Computed values

Calculations on Zr3HfO8 (P4/mmm) (at 4.5 GPa) with PBE+rVV10L yield an electron effective mass of 0.82 m_e.
With r2SCAN, we obtain for InPO4 (I41/amd) an electron effective mass of 0.36 m_e.
Calculations on Y3Si6N11 (P4bm) (-1.5% biaxial strain in the (001) plane) with r2SCAN (remark: doubtful) yield an electron effective mass of 1.11 m_e.
Calculations on monoclinic ordered WSe$_{1.25}$Te$_{0.75}$ (#6) with PBEsol (remark: doubtful) yield an electron effective mass of 0.54 m_e.
Calculations on monoclinic Li$_4$MgCdO$_4$ (#12) with PBEsol yield an electron effective mass of 0.46 m_e.
Calculations on an ultrathin sheet of Sn$_3$ZnO$_4$ (+3% biaxial strain in its plane) with PBEsol yield an electron effective mass of 0.55 m_e.
With PBEsol, we obtain for tetragonal Cs$_2$PbSnCl$_6$ (#83) (-2% uniaxial strain along [110]) an electron effective mass of 0.23 m_e.
With PBE, we obtain for rhombohedral Tl$_3$AsSe$_3$ (#160) an electron effective mass of 0.36 m_e.
Calculations on monoclinic ordered Ge$_{2.5}$Sn$_{0.5}$N$_4$ (#6) with rev-vdW-DF2 yield an electron effective mass of 0.21 m_e.
Calculations on K3S2O (P3) (-1.6% biaxial strain in the (0001) plane) with PBE yield an electron effective mass of 0.49 m_e.
With rev-vdW-DF2, we obtain for tetragonal SnF$_4$ (#139) (+1.6% biaxial strain in the (001) plane) an electron effective mass of 0.59 m_e.
With PBE, we obtain for monoclinic ScGa$_2$Al$_3$N$_6$ (#8) an electron effective mass of 0.29 m_e.
With PBEsol, we obtain for LiAgF4 (P21/c) (+1.5% uniaxial strain along [100]) (remark: doubtful) an electron effective mass of 3.40 m_e.
With PBEsol, we obtain for WTeMoO9 (P-3m1) (P-3m1 order with 100% unlike pairs) an electron effective mass of 0.57 m_e.
With PBEsol, we obtain for monoclinic Hf$_2$ZrTiO$_8$ (#10) (+0.5% uniaxial strain along [001]) (remark: doubtful) an electron effective mass of 1.49 m_e.
Calculations on monoclinic HfS$_3$ (#11) (+4.5% biaxial strain in the (001) plane, other dimensions held) with LDA (remark: doubtful) yield an electron effective mass of 0.69 m_e.